Simulation summary

At the PET-OMat-S (machine-learned potential) level, HfCu2 (space group P6/mmm) (+2.25% equibiaxial strain in (0001)) (remark: without LO-TO splitting) shows a highest phonon wavenumber at q = 0 (without LO–TO splitting) of 210 cm⁻¹.
According to HSE06+D3, C2BrNO (space group P-1) has an average volume per atom of 20.6 Å³ per atom.
At the DFT (LDA) level, CoNi3Si8 (space group Pm-3m) shows a density of states within about 0.4 eV of the Fermi energy of 0.170 states/eV per atom.
At the PET-MAD-S 1.6 (machine-learned potential) level, AuCuF6 (space group R-3) (remark: without LO-TO splitting) shows a highest phonon wavenumber at q = 0 (without LO–TO splitting) of 543 cm⁻¹.
At the DFT-r2SCAN level, MgGaAlS2Te2 (space group P1) shows a direction-averaged hole mass m_h (harmonic mean) of 1.146 m₀ and a highest Γ-point phonon frequency of the simulation cell of 420.4 cm⁻¹.
At the DFT-r2SCAN level, Ba2V3O9 (space group P21) (-0.5% equibiaxial strain in (001)) shows a maximum first-shell bond length around barium of 3.195 angstrom and an out-of-plane strain ε_⊥ for the (001) orientation of 0.307 %.
According to DFT-r2SCAN, Y4Au3Cd (space group P4/mmm) has a density of 9.235 g/cm³, an average distance from each atom to its closest neighbor of 3.098 angstrom, a length of lattice vector a of 3.615 angstrom, a length of lattice vector c of 14.57 angstrom and an average distance from the Cd site to its 8 nearest neighbors of 3.242 angstrom.
At the DFT-HSE06 level, Be2CuAlTe4 (space group I-42m) (remark: without LO-TO splitting) shows a highest phonon wavenumber at q = 0 (without LO–TO splitting) of 477 cm⁻¹.
At the PET-OMAD-S (machine-learned potential) level, Ti6In2O (space group Fm-3m) shows an incompressibility of 126 GPa.
At the DFT-r2SCAN level, Ca2RuPtO6 (space group C2/m) shows an average volume per atom of 11.4 Å³ per atom.
According to AM05, Ti2Mo2C3 (space group C2/m) (+2.25% biaxial strain in the (001) plane) has an average volume per atom of 11.5 Å³ per atom.
According to DFT-PBEsol, ordered Cs0.2Rb0.8I0.2Cl0.8 (space group Imm2) has an incompressibility of 14 GPa.